First-principles data

formula & symmetry & method & DOS near E_F (about ±0.2 eV) [states/eV per atom] \\
\hline
HfV₃Al₂C₂ & No. 156 & DFT-r2SCAN & 0.506 \\